Computed values

monoclinic CsK$_3$Au$_2$Sb$_2$ (space group Pm), neutral K$_{\mathrm{i}}$, relative to the pure elements, supercell of 32 atoms | r2SCAN+rVV10 (remark: doubtful) | ΔE$_f$: 1.15 eV
Co2PdNi5 (space group Pbam), neutral Pd vacancy, 32-atom cell | DFT-PBEsol | mean radial displacement of the defect's first coordination shell (positive outward): -0.071 Å | largest displacement magnitude among host-lattice atoms: 0.098 Å